DFT results

## Lu2ThWO8 (space group No. 82)
DFT (r2SCAN) results
magnetization M: 0.00 μ_B/atom

## LiCo5 (space group No. 12)
DFT (r2SCAN) results
magnetization M: 1.54 μ_B/atom

## ThMn2Ga2 (space group No. 139)
DFT (r2SCAN) results
magnetization M: 0.00 μ_B/atom

## Ni3HF5 (space group No. 31)
r2SCAN+U results
magnetization M: 0.00 μ_B/atom